Computed values

When WTiO5 (P2_1/c, No. 14) is calculated with r²SCAN+U, the static k value is 34.1.

We ran r²SCAN with independent particles and G0W0's gap on K6XeO8 (P-1, No. 2) and found that its Abbe number is 49.3, its high-frequency dielectric constant ε∞ in the independent-particle approximation is 2.50, its theoretical maximum solar cell efficiency for a film 500 nm thick is 0.0 % and its α(589 nm) is 0.00 per μm.

When BiAl3In2Sb4 (R3m, No. 160) is calculated with HSE06+D3, the calculated minimum vertical gap between the valence and conduction bands is 1.04 eV, the calculated density is 5.46 g/cm^3 and the signed distance to the hull of all other phases (positive above) is 50 meV atom⁻¹.

We ran PBEsol on alpha-Zn3(PO4)2 (C2/c) and found that its bulk modulus B is 42 GPa.